Calculated properties

When Ga_Mg in rock-salt MgO (charge 0, spin 1/2, about Oh symmetry, nucleus: Mg with 6 O at 2.06 to 2.11 Å, 4.24 Å from the atom with the most spin, mean of 6 alike) is calculated with DD-PBE0 on HSE06 geometries (remark: this charge is never the stable one), the ²⁵Mg quadrupolar coupling constant C_Q is -2.20 MHz and the net spin within the atom's Voronoi cell is 0.009 electrons.